Relaxed structures from a DFT study of B on Te's site in Bi3SbTe6 (R-3m)

They can include metastable forms and reference structures, such as a clean host or a free molecule. Learned potentials proposed many of the starting structures, and made any amorphous part.

A periodic cell (BBi18Sb6Te35, charge -3), relaxed in r2SCAN+rVV10:
60
Lattice="-4.3691 -2.5225 -10.4233 8.7383 5.045 -10.4233 0 -15.1351 0" pbc="T T T"
Te 4.388 -12.55 -20.784
Bi 4.335 -0.025 -18.923
Sb 4.406 -7.85 -18.757
Te 2.276 -6.368 -17.162
Te 2.089 1.191 -17.167
Te 4.35 -2.51 -17.065
Te 4.322 -11.224 -15.903
Te 2.103 -1.172 -14.252
Te 6.634 -1.168 -14.288
Te 0.086 -12.646 -14.18
Te 2.299 -8.784 -14.204
Te 6.494 -8.774 -14.228
Te 4.339 -5.07 -14.169
Te -0.009 -5.022 -14.207
B 4.416 -12.364 -13.901
Bi 4.397 0.516 -12.966
Bi 2.537 -11.42 -12.596
Bi 6.361 -11.422 -12.642
Sb 0.045 -15.081 -12.467
Bi -2.13 -11.354 -12.455
Bi 0.062 -7.553 -12.491
Sb 4.39 -7.503 -12.464
Bi -2.244 -3.782 -12.469
Bi 6.546 -3.714 -12.488
Bi 2.144 -3.667 -12.408
Te 2.172 -13.879 -10.487
Te -2.187 -6.309 -10.458
Te 2.214 -6.29 -10.485
Te 6.531 1.263 -10.475
Te -2.181 -13.896 -10.421
Te 0.003 -10.083 -10.392
Te 6.582 -6.279 -10.444
Te -0.074 -2.493 -10.407
Te 4.352 -2.463 -10.441
Te 4.475 -10.034 -10.319
Bi 4.384 -4.965 -8.473
Bi -0.01 -12.652 -8.45
Bi -2.18 -8.899 -8.42
Bi 2.208 -8.826 -8.389
Sb -0.022 -5.043 -8.422
Bi 2.109 -1.26 -8.434
Bi 6.572 -1.272 -8.403
Sb 4.344 2.505 -8.437
Bi 6.624 -8.785 -8.23
Bi -2.505 -16.251 -8.075
Te -2.267 -11.433 -6.71
Te 2.244 -11.38 -6.697
Te -0.004 -7.522 -6.687
Te -2.103 -3.839 -6.725
Te 2.133 -3.807 -6.706
Te 4.349 0.033 -6.716
Te -0.019 -15.122 -6.605
Te 4.367 -7.525 -6.623
Te 2.225 -13.83 -3.767
Te 0.007 -10.059 -3.795
Te 2.156 -6.272 -3.762
Te -0.043 -2.575 -3.791
Bi -0.022 -12.614 -2.083
Sb -0.001 -5.09 -2.01
Te 0.011 -7.569 -0.053

A periodic cell (BBi18Sb6Te35, charge -1), relaxed in r2SCAN+rVV10:
60
Lattice="-4.3691 -2.5225 -10.4233 8.7383 5.045 -10.4233 0 -15.1351 0" pbc="T T T"
Te 4.351 2.479 -20.794
Sb 4.282 -7.43 -18.818
Bi 4.34 -0.046 -18.671
Te 4.243 -10.005 -17.156
Te 2.086 -13.919 -17.018
Te 2.19 -6.348 -17.011
Te 4.328 -2.554 -16.958
B 4.291 -10.085 -14.878
Bi 4.491 2.555 -14.672
Te 6.204 -8.973 -14.211
Te -0.007 -5.055 -14.179
Te 2.123 -1.21 -14.151
Te 0.089 -12.65 -14.094
Te 4.315 -5.159 -14.101
Te 6.539 -1.208 -14.077
Te 2.396 -9.32 -13.808
Sb 0.032 -15.031 -12.483
Bi -2.089 -11.378 -12.505
Bi 2.191 -3.764 -12.451
Bi 6.498 3.62 -12.543
Bi -0.038 -7.539 -12.381
Bi -2.167 -3.751 -12.412
Bi 6.527 -3.818 -12.415
Bi 4.308 0.15 -12.434
Sb 4.207 -7.642 -12.297
Te -2.218 -13.89 -10.404
Te 2.123 -13.833 -10.359
Te 4.289 -10.188 -10.376
Te -0.041 -10.138 -10.361
Te -2.17 -6.326 -10.402
Te 2.105 -6.323 -10.365
Te 6.511 -6.324 -10.362
Te 4.333 -2.513 -10.382
Te 8.677 -2.54 -10.359
Te 6.547 1.249 -10.362
Te -0.034 -2.546 -10.332
Bi 6.307 -8.98 -8.501
Bi -2.139 -8.878 -8.411
Bi -2.175 -1.333 -8.367
Bi 2.134 -1.176 -8.42
Bi 0.006 -12.603 -8.298
Bi 2.146 -8.871 -8.342
Sb -0.024 -5.08 -8.332
Bi 4.314 -5.04 -8.317
Bi 6.537 -1.257 -8.307
Sb 4.292 2.465 -8.337
Te -2.297 -11.378 -6.638
Te 2.213 -11.408 -6.587
Te -0.023 -7.559 -6.624
Te 4.331 -7.619 -6.599
Te 2.092 -3.832 -6.642
Te -0.044 -0.029 -6.579
Te 4.308 0.063 -6.603
Te -2.2 -3.76 -6.488
Te 2.186 -13.837 -3.67
Te -0.029 -10.135 -3.72
Te 2.12 -6.292 -3.723
Te 0.047 -2.631 -3.698
Sb -0.005 -5.059 -1.997
Bi 0.088 -12.559 -1.818

A periodic cell (BBi18Sb6Te35, charge +1), relaxed in r2SCAN+rVV10 with forces of up to 0.16 eV/Å left:
60
Lattice="-4.3691 -2.5225 -10.4233 8.7383 5.045 -10.4233 0 -15.1351 0" pbc="T T T"
Te 4.381 -5.092 -20.797
Te 4.341 2.502 -20.779
Sb 4.374 -7.433 -18.858
Bi 4.236 -0.068 -18.725
Te 4.421 -10.098 -17.172
Te 2.261 -6.401 -17.043
Te 4.356 -2.583 -17.01
Te 2.086 1.2 -17.023
B 4.457 -9.373 -15.124
Te 0.025 -12.726 -14.203
Te 2.554 -8.975 -14.189
Te -0.048 -5.095 -14.154
Te 2.087 -1.33 -14.242
Te 6.567 -1.255 -14.224
Te 6.368 -8.975 -14.142
Te 4.389 -5.171 -14.124
Bi 3.176 -12.27 -12.919
Sb 0.001 -15.124 -12.594
Bi 4.23 -0.053 -12.552
Bi -2.074 -11.36 -12.499
Bi 2.195 -3.867 -12.479
Bi -2.283 -3.765 -12.47
Bi 6.58 -3.794 -12.48
Bi -0.174 -7.517 -12.276
Sb 4.385 -7.549 -12.25
Bi 6.266 3.606 -12.297
Te -2.138 -13.893 -10.452
Te 2.197 -13.814 -10.522
Te -2.204 -6.339 -10.45
Te 0.026 -10.146 -10.381
Te 2.201 -6.377 -10.401
Te 6.562 -6.322 -10.38
Te 0.017 -2.602 -10.412
Te 4.372 -2.635 -10.357
Te 6.547 1.167 -10.36
Te 4.31 -10.113 -10.303
Bi -2.058 -1.403 -8.474
Bi -2.125 -8.877 -8.432
Bi 6.315 -8.927 -8.435
Sb -0.018 -5.061 -8.353
Bi 4.367 -5.063 -8.363
Bi 2.175 -1.337 -8.374
Bi 0.036 -12.595 -8.284
Bi 6.555 -1.337 -8.326
Sb 4.338 2.443 -8.298
Bi 2.133 -8.834 -8.249
Te -2.232 -11.382 -6.652
Te -2.116 -3.873 -6.677
Te 2.23 -11.422 -6.57
Te -0.026 -7.534 -6.599
Te 2.126 -3.82 -6.642
Te 0.017 -0.05 -6.623
Te 4.345 -0.01 -6.634
Te 4.333 -7.623 -6.533
Te 2.157 -13.876 -3.75
Te 0.032 -10.125 -3.745
Te 2.131 -6.269 -3.739
Te -0.159 -2.593 -3.701
Sb -0.099 -5.032 -2.107
Bi 0.165 -12.523 -1.82

A periodic cell (BBi18Sb6Te35, charge +1, atomic moments summing to 1.3 μB), relaxed in r2SCAN+rVV10:
60
Lattice="-4.3691 -2.5225 -10.4233 8.7383 5.045 -10.4233 0 -15.1351 0" pbc="T T T"
Te 4.356 -5.127 -20.767
Sb 4.356 -7.497 -18.82
Bi 4.256 -0.08 -18.693
Te 4.344 -10.164 -17.116
Te 2.233 -6.397 -17.039
Te 4.364 -2.597 -17.002
Te 2.093 1.193 -17.032
B 4.33 -9.974 -14.888
Te 0.047 -12.697 -14.192
Te 6.292 -8.977 -14.182
Te 2.421 -8.846 -14.206
Te -0.023 -5.104 -14.182
Te 2.152 -1.229 -14.187
Te 6.552 -1.243 -14.154
Te 4.372 -5.15 -14.128
Bi 3.276 -11.662 -13.388
Sb 0.057 -15.074 -12.544
Bi -2.076 -11.379 -12.475
Bi -2.196 -3.787 -12.489
Bi 2.192 -3.814 -12.474
Bi 6.594 -3.801 -12.471
Bi 4.314 0.07 -12.451
Bi -0.137 -7.539 -12.271
Sb 4.392 -7.519 -12.263
Bi 6.49 3.715 -12.33
Te -2.202 -13.931 -10.444
Te 2.153 -13.888 -10.376
Te 0.024 -10.166 -10.387
Te 4.286 -10.153 -10.39
Te -2.201 -6.356 -10.44
Te 6.522 -6.353 -10.411
Te 2.177 -6.334 -10.402
Te -0.039 -2.606 -10.386
Te 4.356 -2.515 -10.446
Te 6.543 1.187 -10.358
Te 8.659 4.964 -10.438
Bi 6.322 -8.972 -8.451
Bi 2.171 -1.234 -8.456
Bi -2.128 -8.911 -8.434
Bi -2.101 -1.398 -8.381
Sb 4.301 2.425 -8.367
Bi 0.017 -12.654 -8.326
Bi 2.131 -8.859 -8.294
Sb 0.006 -5.057 -8.323
Bi 4.33 -5.056 -8.331
Bi 6.563 -1.312 -8.315
Te -2.273 -11.428 -6.658
Te 2.2 -11.441 -6.612
Te -0.028 -7.575 -6.613
Te 4.335 -7.611 -6.578
Te -2.149 -3.879 -6.645
Te 2.107 -3.835 -6.642
Te -0.024 -0.087 -6.618
Te 4.318 0.018 -6.645
Te 0.027 -10.136 -3.769
Te 2.127 -6.302 -3.723
Te -0.076 -2.64 -3.726
Te 2.213 1.276 -3.743
Sb -0.036 -5.065 -2.071
Bi 0.131 -12.55 -1.909

A periodic cell (BBi18Sb6Te35, charge +3), relaxed in r2SCAN+rVV10 with forces of up to 0.13 eV/Å left:
60
Lattice="-4.3691 -2.5225 -10.4233 8.7383 5.045 -10.4233 0 -15.1351 0" pbc="T T T"
Sb 4.388 -7.419 -18.883
Bi 4.293 -0.026 -18.73
Te 4.438 -10.102 -17.191
Te 2.265 -6.378 -17.077
Te 4.387 -2.582 -17.029
Te 2.134 1.19 -17.034
B 4.375 -9.438 -15.124
Te 6.293 -9.021 -14.175
Te 2.462 -8.936 -14.187
Te 4.404 -5.19 -14.168
Te -0.054 -5.091 -14.227
Te 2.193 -1.27 -14.184
Te 6.566 -1.277 -14.185
Te 0.14 -12.717 -14.138
Bi 2.2 -3.878 -12.563
Bi -2.116 -11.358 -12.514
Bi -2.277 -3.795 -12.509
Bi 6.614 -3.841 -12.515
Sb 0.057 -0.061 -12.515
Bi 2.423 -11.538 -12.386
Bi 6.12 3.507 -12.41
Bi -0.177 -7.495 -12.307
Bi 4.374 -0.136 -12.32
Sb 4.408 -7.519 -12.243
Te -2.143 -13.903 -10.471
Te 0.073 -10.168 -10.453
Te -2.192 -6.344 -10.462
Te 4.372 -2.538 -10.489
Te -4.335 -10.144 -10.396
Te 2.212 -6.336 -10.421
Te 6.553 -6.336 -10.399
Te 0.03 -2.622 -10.434
Te 2.185 1.206 -10.377
Te 6.588 1.2 -10.381
Te 8.679 4.986 -10.422
Te 4.379 -10.096 -10.337
Bi -2.046 -1.445 -8.566
Bi -2.157 -8.865 -8.388
Bi 6.44 -8.927 -8.369
Sb 4.346 2.422 -8.351
Bi 0.057 -12.656 -8.272
Bi 2.137 -8.866 -8.304
Bi 4.347 -5.153 -8.278
Sb -0.002 -5.091 -8.338
Bi 2.176 -1.353 -8.332
Bi 6.564 -1.315 -8.332
Te -2.236 -11.41 -6.665
Te -2.107 -3.86 -6.693
Te 2.27 -11.42 -6.602
Te -0.002 -7.559 -6.609
Te 2.12 -3.865 -6.605
Te -0.004 -0.081 -6.634
Te 4.37 0.018 -6.637
Te 4.353 -7.621 -6.547
Te 0.062 -10.165 -3.799
Te 2.129 -6.273 -3.758
Te -0.172 -2.618 -3.729
Te 2.231 1.283 -3.741
Sb -0.061 -5.039 -2.124
Bi 0.174 -12.554 -1.846

A periodic cell (BBi18Sb6Te35, charge +3, atomic moments summing to 1.2 μB), relaxed in r2SCAN+rVV10:
60
Lattice="-4.3691 -2.5225 -10.4233 8.7383 5.045 -10.4233 0 -15.1351 0" pbc="T T T"
Te 4.381 -5.098 -20.81
Sb 4.374 -7.425 -18.877
Bi 4.288 -0.038 -18.724
Te 4.402 -10.105 -17.181
Te 2.252 -6.377 -17.076
Te 2.117 1.191 -17.052
Te 4.404 -2.589 -17.041
B 4.407 -9.399 -15.146
Te 0.039 -12.732 -14.158
Te 2.496 -8.978 -14.185
Te 6.326 -8.949 -14.219
Te 4.387 -5.183 -14.154
Te -0.02 -5.104 -14.23
Te 2.162 -1.276 -14.177
Te 6.548 -1.25 -14.17
Bi 2.291 -11.696 -12.457
Bi -2.166 -11.354 -12.504
Bi 2.197 -3.879 -12.532
Bi -2.185 -3.791 -12.502
Bi 6.588 -3.823 -12.512
Sb 0.026 -0.079 -12.489
Bi 6.469 3.606 -12.394
Bi -0.162 -7.521 -12.304
Bi 4.317 -0.106 -12.34
Sb 4.403 -7.534 -12.239
Te -2.173 -13.911 -10.461
Te 0.092 -10.206 -10.492
Te -2.177 -6.351 -10.456
Te 4.366 -2.494 -10.488
Te 4.364 -10.131 -10.358
Te 2.21 -6.339 -10.423
Te 6.552 -6.322 -10.408
Te 0.03 -2.596 -10.404
Te 6.586 1.211 -10.372
Te 8.689 4.975 -10.434
Te 2.142 1.194 -10.346
Bi -2.065 -1.425 -8.497
Bi 6.397 -8.964 -8.444
Bi -2.132 -8.869 -8.398
Bi 0.045 -12.648 -8.26
Bi 2.147 -8.875 -8.339
Bi 4.356 -5.151 -8.291
Sb -0.005 -5.099 -8.317
Bi 2.175 -1.348 -8.297
Bi 6.569 -1.305 -8.33
Sb 4.335 2.428 -8.344
Te -2.253 -11.391 -6.663
Te -2.094 -3.855 -6.67
Te 2.244 -11.408 -6.595
Te 0.002 -7.561 -6.611
Te 4.346 -7.629 -6.581
Te 2.137 -3.875 -6.599
Te -0.013 -0.068 -6.607
Te 4.381 0.02 -6.622
Te 0.028 -10.146 -3.806
Te 2.126 -6.288 -3.759
Te 2.239 1.276 -3.75
Te -0.056 -2.612 -3.736
Sb -0.051 -5.047 -2.106
Bi 0.16 -12.536 -1.86

A periodic cell (BBi18Sb6Te35, charge -2, atomic moments summing to 0.7 μB), relaxed in r2SCAN+rVV10:
60
Lattice="-4.3691 -2.5225 -10.4233 8.7383 5.045 -10.4233 0 -15.1351 0" pbc="T T T"
Te 4.326 -5.048 -20.771
Te 4.371 2.492 -20.79
Sb 4.303 -7.437 -18.82
Bi 4.357 -0.016 -18.681
Te 4.19 -10.025 -17.201
Te 2.106 -13.901 -17.017
Te 2.204 -6.349 -17.012
Te 4.343 -2.526 -16.951
B 4.214 -10.118 -14.931
Bi 4.474 2.539 -14.678
Te 6.131 -9.006 -14.268
Te -0.003 -5.055 -14.168
Te 0.086 -12.654 -14.066
Te 4.325 -5.152 -14.096
Te 2.115 -1.201 -14.124
Te 6.55 -1.202 -14.061
Te 2.372 -9.325 -13.809
Bi 6.49 3.635 -12.558
Bi -2.095 -11.406 -12.48
Sb 0.009 -15.021 -12.443
Bi -0.029 -7.55 -12.381
Bi 2.194 -3.765 -12.436
Bi 6.537 -3.822 -12.404
Bi -2.167 -3.745 -12.397
Bi 4.309 0.16 -12.426
Sb 4.224 -7.656 -12.316
Te -2.22 -13.884 -10.362
Te 4.275 -10.198 -10.401
Te -2.159 -6.319 -10.39
Te 2.112 -6.322 -10.363
Te 4.343 -2.505 -10.378
Te 6.562 1.259 -10.359
Te 2.142 -13.838 -10.331
Te -0.043 -10.128 -10.349
Te 6.545 -6.308 -10.346
Te -0.016 -2.533 -10.321
Bi 6.299 -8.995 -8.529
Bi -0.08 -12.65 -8.365
Bi -2.132 -8.88 -8.382
Bi -2.173 -1.309 -8.384
Bi 2.136 -1.176 -8.387
Sb 4.269 -12.664 -8.322
Bi 2.145 -8.897 -8.338
Sb -0.011 -5.072 -8.318
Bi 4.333 -5.052 -8.329
Bi 6.556 -1.241 -8.299
Te -2.268 -11.358 -6.601
Te 2.202 -11.418 -6.609
Te 4.347 -7.626 -6.609
Te 0.002 -7.538 -6.616
Te 2.111 -3.836 -6.631
Te -0.027 -0.02 -6.557
Te 4.338 0.074 -6.59
Te -2.185 -3.744 -6.485
Te 2.197 -13.834 -3.674
Te -0.027 -10.125 -3.743
Te 2.13 -6.303 -3.704
Te 0.059 -2.623 -3.694
Bi -0.028 -12.629 -1.996
Sb 0.001 -5.052 -1.975

A periodic cell (BBi18Sb6Te35, atomic moments summing to 0.6 μB), relaxed in r2SCAN+rVV10:
60
Lattice="-4.3691 -2.5225 -10.4233 8.7383 5.045 -10.4233 0 -15.1351 0" pbc="T T T"
Te 4.345 2.482 -20.781
Sb 4.314 -7.401 -18.842
Bi 4.291 -0.011 -18.614
Te 4.274 -9.975 -17.204
Te 2.039 -13.924 -17.025
Te 2.208 -6.347 -17.026
Te 4.33 -2.554 -16.964
B 4.394 -10.038 -14.95
Bi 4.425 -12.556 -14.627
Te 6.261 -8.925 -14.196
Te -0.036 -5.066 -14.17
Te 2.138 -1.222 -14.152
Te 0.094 -12.661 -14.104
Te 4.31 -5.16 -14.108
Te 6.546 -1.244 -14.114
Te 2.513 -9.361 -13.911
Sb 0.045 -15.049 -12.506
Bi -2.089 -11.385 -12.516
Bi 2.173 -3.779 -12.453
Bi 6.488 3.637 -12.488
Bi 6.538 -3.838 -12.439
Bi -2.183 -3.743 -12.429
Bi 4.361 0.04 -12.385
Sb 4.262 -7.644 -12.31
Bi -0.129 -7.54 -12.337
Te -2.18 -6.337 -10.453
Te -2.201 -13.884 -10.414
Te 2.13 -13.844 -10.366
Te 4.28 -10.169 -10.39
Te -0.035 -10.141 -10.372
Te 6.501 -6.326 -10.368
Te 4.34 -2.51 -10.416
Te 8.682 -2.523 -10.387
Te 6.566 1.244 -10.383
Te 2.09 -6.302 -10.329
Te -0.04 -2.559 -10.341
Bi 6.297 -8.982 -8.519
Bi -2.139 -8.875 -8.426
Bi -2.178 -1.319 -8.359
Bi 2.127 -1.179 -8.437
Sb 4.266 2.445 -8.352
Bi 0.019 -12.609 -8.292
Bi 2.132 -8.874 -8.343
Sb 0.02 -5.059 -8.315
Bi 4.328 -5.078 -8.295
Bi 6.554 -1.267 -8.317
Te -2.288 -11.367 -6.646
Te 2.22 -11.416 -6.583
Te -0.021 -7.562 -6.634
Te 4.322 -7.621 -6.594
Te 2.085 -3.832 -6.636
Te -0.038 -0.027 -6.578
Te 4.311 0.058 -6.629
Te -2.32 -3.687 -6.39
Te 2.196 -13.829 -3.685
Te -0.013 -10.156 -3.735
Te 2.12 -6.297 -3.738
Te 0.004 -2.606 -3.725
Sb -0.024 -5.055 -2.032
Bi 0.121 -12.557 -1.817

A periodic cell (BBi18Sb6Te35, charge +2, atomic moments summing to 0.7 μB), relaxed in r2SCAN+rVV10 with forces of up to 0.14 eV/Å left:
60
Lattice="-4.3691 -2.5225 -10.4233 8.7383 5.045 -10.4233 0 -15.1351 0" pbc="T T T"
Sb 4.373 -7.417 -18.881
Bi 4.259 -0.061 -18.739
Te 4.42 -10.083 -17.213
Te 2.259 -6.399 -17.068
Te 4.38 -2.578 -17.032
Te 2.104 1.185 -17.045
B 4.437 -9.405 -15.151
Te 2.536 -9.06 -14.162
Te 6.355 -8.956 -14.203
Te -0.013 -5.102 -14.19
Te 2.137 -1.285 -14.189
Te 6.51 -1.211 -14.174
Te 0.109 -12.745 -14.144
Te 4.386 -5.19 -14.145
Bi 2.676 -11.991 -12.589
Bi -2.09 -11.343 -12.474
Bi 2.228 -3.863 -12.492
Bi -2.222 -3.786 -12.508
Bi 6.562 -3.782 -12.498
Sb 0.009 -0.074 -12.52
Bi 4.206 0.112 -12.462
Sb 4.401 -7.565 -12.253
Bi -0.173 -7.525 -12.295
Bi 6.395 3.621 -12.34
Te -2.153 -13.903 -10.459
Te -2.185 -6.34 -10.466
Te 0.051 -10.162 -10.404
Te -4.357 -10.13 -10.399
Te 2.208 -6.373 -10.419
Te 6.563 -6.333 -10.403
Te 0.029 -2.61 -10.417
Te 4.365 -2.551 -10.419
Te 2.118 1.183 -10.364
Te 6.549 1.197 -10.382
Te 8.683 4.993 -10.44
Te 4.328 -10.148 -10.347
Bi -2.045 -1.42 -8.489
Bi -2.12 -8.869 -8.439
Bi 6.358 -8.942 -8.44
Bi 4.369 -5.072 -8.389
Bi 0.019 -12.604 -8.255
Bi 2.152 -8.841 -8.291
Sb -0.007 -5.098 -8.336
Bi 2.186 -1.388 -8.314
Bi 6.561 -1.326 -8.326
Sb 4.328 2.429 -8.294
Te -2.257 -11.373 -6.652
Te -2.109 -3.877 -6.686
Te 2.242 -11.408 -6.575
Te 4.358 -7.606 -6.576
Te -0.014 -7.547 -6.607
Te 2.139 -3.885 -6.611
Te -0.009 -0.069 -6.613
Te 4.363 -0.014 -6.614
Te 2.199 -13.862 -3.765
Te 0.049 -10.114 -3.766
Te 2.123 -6.282 -3.746
Te -0.108 -2.608 -3.731
Sb -0.091 -5.044 -2.114
Bi 0.167 -12.516 -1.86

A periodic cell (BBi18Sb6Te35, charge +5), relaxed in r2SCAN+rVV10:
60
Lattice="-4.3691 -2.5225 -10.4233 8.7383 5.045 -10.4233 0 -15.1351 0" pbc="T T T"
Sb 4.369 -7.596 -19.018
Bi 4.383 -0.023 -18.92
Te 4.369 -10.049 -17.22
Te 2.276 -6.359 -17.216
Te 4.343 -2.512 -17.102
Te 2.249 -13.835 -17.039
Te 0.021 -5.068 -14.385
Te -0.028 -12.639 -14.266
Te 2.21 -8.797 -14.297
Te 6.555 -8.786 -14.301
Te 4.379 -5.146 -14.299
Te 2.147 -1.277 -14.26
Te 6.6 -1.262 -14.303
Sb -0.023 -15.146 -12.651
Sb 4.396 -7.529 -12.681
Bi -2.267 -11.359 -12.572
Bi 0.017 -7.531 -12.581
Bi 2.14 -3.855 -12.571
Bi -2.091 -3.826 -12.584
Bi 6.594 -3.79 -12.58
Bi 1.967 -11.232 -12.469
Bi 4.368 -0.253 -12.474
Bi 6.778 3.911 -12.487
Te 0.002 -10.087 -10.576
Te 4.373 -2.524 -10.579
Te -2.146 -13.846 -10.523
Te -2.207 -6.303 -10.531
Te 2.196 -6.328 -10.521
Te 6.546 -6.329 -10.531
Te 0.043 -2.505 -10.524
Te 4.365 -10.394 -10.432
Te 2.438 1.405 -10.448
Te 6.291 1.406 -10.431
B 4.371 2.521 -9.891
Sb -0.024 -5.035 -8.595
Bi 6.545 -8.806 -8.498
Bi -0.055 -12.624 -8.444
Bi -2.274 -8.782 -8.392
Bi 2.149 -8.788 -8.437
Bi 4.364 -5.147 -8.393
Bi 2.148 -1.305 -8.443
Bi 6.569 -1.315 -8.436
Bi -2.115 -1.222 -8.405
Sb 4.335 2.501 -7.613
Te -2.257 -11.397 -6.787
Te 0.003 -7.465 -6.792
Te -2.148 -3.807 -6.8
Te 2.109 -3.826 -6.786
Te 4.372 -7.595 -6.682
Te 0.024 0.013 -6.67
Te 2.094 -11.275 -6.532
Te 4.39 -0.117 -6.529
Te -0.008 -10.062 -3.964
Te 2.103 -6.251 -3.875
Te 0.039 -2.541 -3.881
Te 2.271 1.309 -3.839
Sb 0.046 -5.042 -2.262
Bi 0.011 -12.512 -2.16
Te 0.004 -0.001 -0.175
Te -0.013 -7.55 -0.097

A periodic cell (BBi18Sb6Te35, charge +4, atomic moments summing to 0.6 μB), relaxed in r2SCAN+rVV10:
60
Lattice="-4.3691 -2.5225 -10.4233 8.7383 5.045 -10.4233 0 -15.1351 0" pbc="T T T"
Sb 4.37 -7.588 -19.03
Bi 4.403 -0.003 -18.923
Te 4.381 -10.017 -17.24
Te 2.273 -6.376 -17.228
Te 4.341 -2.506 -17.116
Te 2.449 1.414 -17.04
Te 0.012 -5.113 -14.368
Te -0.026 -12.648 -14.286
Te 2.212 -8.818 -14.294
Te 6.545 -8.797 -14.299
Te 4.369 -5.148 -14.298
Te 2.14 -1.269 -14.279
Te 6.58 -1.249 -14.298
Sb 4.388 -7.538 -12.68
Sb -0.024 -0.013 -12.668
Bi -2.269 -11.36 -12.578
Bi 0.009 -7.541 -12.567
Bi 2.136 -3.857 -12.578
Bi -2.087 -3.827 -12.588
Bi 6.583 -3.794 -12.567
Bi 1.984 -11.256 -12.475
Bi 4.355 -0.223 -12.476
Bi 6.766 3.903 -12.477
Te 0.004 -10.12 -10.576
Te -2.196 -6.318 -10.564
Te 6.538 -6.312 -10.56
Te 4.346 -2.506 -10.578
Te -2.16 -13.862 -10.542
Te 2.203 -6.317 -10.55
Te 0.023 -2.509 -10.543
Te 4.367 -10.411 -10.391
Te 2.461 1.42 -10.365
Te 6.276 1.418 -10.389
B 4.376 2.525 -9.742
Sb -0.014 -5.037 -8.607
Bi 6.571 -8.8 -8.5
Bi -0.054 -12.613 -8.433
Bi -2.278 -8.786 -8.415
Bi 2.141 -8.794 -8.449
Bi 4.36 -5.147 -8.412
Bi 2.158 -1.311 -8.434
Bi 6.562 -1.319 -8.446
Bi -2.103 -1.216 -8.42
Sb 4.393 2.534 -7.444
Te -2.293 -11.396 -6.797
Te -0.014 -7.463 -6.807
Te 2.093 -3.855 -6.795
Te -2.112 -3.814 -6.819
Te 4.371 -7.6 -6.697
Te 0.028 0.014 -6.666
Te 1.987 -11.221 -6.582
Te 4.381 -0.238 -6.578
Te -0.048 -10.047 -3.946
Te 2.095 -6.257 -3.875
Te 0.028 -2.546 -3.881
Te 2.277 1.309 -3.866
Sb 0.034 -5.043 -2.26
Bi 0.012 -12.51 -2.163
Te 0.012 0.004 -0.178
Te -0.003 -7.549 -0.127

A periodic cell (BBi18Sb6Te35, charge -5), relaxed in r2SCAN+rVV10 with forces of up to 0.13 eV/Å left:
60
Lattice="-4.3691 -2.5225 -10.4233 8.7383 5.045 -10.4233 0 -15.1351 0" pbc="T T T"
Sb 4.506 -7.735 -18.887
Bi 4.442 0.034 -18.868
Bi 5.408 -10.715 -18.197
Te 2.127 -13.883 -17.22
Te 2.275 -6.43 -17.162
Te 4.357 -2.504 -17.08
Te 4.136 -11.805 -15.572
Te 0.024 -4.998 -14.276
Te 6.633 -1.142 -14.319
Te 0.1 -12.677 -14.22
Te 2.311 -8.877 -14.22
Te 6.461 -8.844 -14.239
Te 4.359 -5.095 -14.212
Te 2.168 -1.151 -14.242
B 4.524 -12.452 -13.471
Bi 4.487 0.42 -12.701
Bi 0.09 -7.559 -12.561
Bi -2.202 -3.776 -12.555
Bi -2.07 -11.403 -12.486
Sb 4.359 -7.515 -12.502
Bi 6.555 -3.702 -12.542
Sb 0.062 0.025 -12.517
Bi 6.453 3.72 -12.484
Bi 2.553 -11.469 -12.412
Bi 2.142 -3.644 -12.413
Te -2.149 -13.852 -10.537
Te -2.158 -6.291 -10.501
Te 2.196 -6.298 -10.511
Te 6.575 -6.258 -10.524
Te -0.03 -2.506 -10.492
Te -4.169 -17.492 -10.361
Te 4.379 -10.062 -10.374
Te 0 -10.048 -10.418
Te 4.363 -2.497 -10.435
Te 2.13 1.199 -10.448
Te 6.578 1.244 -10.407
Bi -2.167 -8.866 -8.467
Bi 4.372 -5.001 -8.482
Sb 4.383 2.493 -8.451
Bi 0.018 -12.685 -8.423
Bi 2.229 -8.809 -8.381
Bi 6.678 -8.763 -8.407
Sb -0.084 -5.016 -8.364
Bi 2.049 -1.265 -8.399
Bi 6.574 -1.308 -8.397
Te -2.248 -11.397 -6.731
Te 2.262 -11.373 -6.708
Te -0.028 -7.516 -6.682
Te 2.117 -3.818 -6.7
Te -2.163 -3.691 -6.749
Te 4.363 0.029 -6.732
Te -0.073 -15.121 -6.649
Te 4.424 -7.545 -6.642
Te 0.02 -10.033 -3.856
Te 2.244 -13.837 -3.83
Te 2.156 -6.241 -3.823
Te -0.063 -2.547 -3.826
Bi -0.022 -12.609 -2.147
Sb 0.038 -5.088 -2.087
Te 0.026 -7.519 -0.132
